Simulation summary

Crystal	Symmetry	Case	Theory	Result	experiment
B4N3P	Cm	O_{N} (site 2 of 3), 1/12 substitution	PBE	lattice parameter along the a axis 9.026 Å; cell parameter along the b axis 2.730 Å; unit cell dimension c 4.905 Å; average of the 4 shortest interatomic distances from the doping site 1.783 Å; volume change per atom 1.228 %	-
Ti3TaSi4	Pmmm	Hf_{Ti} (site 2 of 3), 8.33% Hf-doped	PBEsol	lattice parameter along the a axis 3.586 Å; cell parameter along the b axis 4.330 Å; unit cell dimension c 7.551 Å; average of the 12 shortest interatomic distances from the doping site 2.811 Å; volume change per atom 1.176 %	-
GaZnYO4	R3m	Al_{Zn}, 1/4 substitution	PBEsol	lattice parameter along the a axis 3.454 Å; unit cell dimension c 24.89 Å; average of the 4 shortest interatomic distances from the doping site 1.848 Å; volume change per atom -0.101 %	-
ordered W0.5Mo0.5S0.5Te1.5	P3m1	Cl_{S}, 1/4 substitution	rev-vdW-DF2	lattice parameter along the a axis 3.445 Å; unit cell dimension c 13.68 Å; average of the 3 shortest interatomic distances from the doping site 2.569 Å; volume change per atom 0.634 %	-
Hf3ZrO8	Amm2	-	PBEsol	lattice parameter along the a axis 3.570 Å; cell parameter along the b axis 7.139 Å; unit cell dimension c 10.30 Å	-
hexagonal close-packed zinc	-	-	PBE	lattice parameter along the a axis 2.655 Å; unit cell dimension c 4.910 Å; calculated density 7.247 g/cm3; average nearest-neighbor distance 2.655 Å; shortest interatomic distance 2.655 Å	a = 2.665, c = 4.947 Å (293 K), density 7133 kg/m³, or 7.133 g/cm³ (hcp, 298 K)
NiCo2Fe3	P4/mmm	Pt_{Ni}, 25% Pt-doped	PBE	lattice parameter along the a axis 2.726 Å; unit cell dimension c 9.476 Å; average of the 8 shortest interatomic distances from the doping site 2.602 Å; volume change per atom 1.521 %	-
AuPd	P4/nmm	-	PBE	lattice parameter along the a axis 2.870 Å; unit cell dimension c 8.061 Å; calculated density 15.17 g/cm3; average nearest-neighbor distance 2.819 Å; shortest interatomic distance 2.785 Å	-
ordered Mg0.5Zn0.5O	P3m1	-	PBE	lattice parameter along the a axis 3.296 Å; unit cell dimension c 10.43 Å	-
ordered Hf0.5Zr0.5C	R-3m	B_{C}, 1/32 substitution	r2SCAN	lattice parameter along the a axis 3.309 Å; unit cell dimension c 16.21 Å; average of the 6 shortest interatomic distances from the doping site 2.375 Å; volume change per atom 0.300 %	-
ordered Ge0.875Sn0.125	P3m1	As_{Ge} (site 6 of 7), 1/28 substitution	LDA	lattice parameter along the a axis 4.071 Å; unit cell dimension c 13.26 Å; average of the 4 shortest interatomic distances from the doping site 2.524 Å; volume change per atom 0.620 %	-
WMo2	-	(010) film, about 9 Å thick ({110} on the underlying cubic axes)	PBEsol	lattice parameter along the a axis 3.141 Å; cell parameter along the b axis 13.31 Å; average nearest-neighbor distance 2.656 Å; z_max − z_min of the atomic positions 6.533 Å	-
ordered Hf0.5Zr0.5SSe	Cm	-	r²SCAN+D3(BJ)	lattice parameter along the a axis 13.64 Å; cell parameter along the b axis 3.705 Å; unit cell dimension c 6.415 Å; calculated density 5.705 g/cm3; average nearest-neighbor distance 2.581 Å; lattice angle β of the conventional cell 118.0 °	-
ordered Cd0.5Zn0.5S0.5Se0.5	P3m1	-	PBE	lattice parameter along the a axis 4.089 Å; unit cell dimension c 6.829 Å; calculated density 4.850 g/cm3; average nearest-neighbor distance 2.485 Å; mean Cd–neighbor distance (4 nearest neighbors) 2.600 Å	-
Ta4VC5	R-3m	Zr substituting for Ta (site 2 of 2), 1 in 16	PBEsol	lattice parameter along the a axis 3.116 Å; unit cell dimension c 37.82 Å; average of the 6 shortest interatomic distances from the doping site 2.261 Å; volume change per atom 0.676 %	-
cubic perovskite CsCdF3	Pm-3m	O substituting for F, 16.7% O	PBEsol	lattice parameter along the a axis 4.462 Å; average of the 2 shortest interatomic distances from the doping site 2.187 Å; volume change per atom -0.336 %	-